First-principles data

[r2SCAN meta-GGA] Fe₁₄MnGe (Cmmm), neutral antisite germanium on the iron sublattice (Ge_Fe) (site 4 of 6), 32-atom cell, from the pure elements: formation enthalpy = -0.5 eV
[HSE06 hybrid DFT] Ca₅H₅BrCl₉ (P1), middle pair: calculated largest energy gap near the Fermi level = 7.030 eV, calculated energy separation between the highest filled and lowest empty states = 7.030 eV
[r2SCAN+D3(BJ)-ATM] ZnYAsO (R3̄m): ΔH_f = -2.1 eV atom⁻¹
[r2SCAN meta-GGA] Sn₆Cu₂Au₃Co (C2/m): ΔH_f = 0.0 eV atom⁻¹